Simulation summary

## HfNiSi (P4/nmm)
HSE06 results
lowest optical phonon at the zone centre (negative if imaginary): 111.2 cm⁻¹

## NaSrInF6 (P312, No. 149), 7.5 GPa
PBEsol results
lowest optical phonon at the zone centre (negative if imaginary): -66.21 cm⁻¹
mean electronic relative permittivity: 2.215
long-wavelength refractive index (mean over directions): 1.488
birefringence (extraordinary less ordinary index): -0.020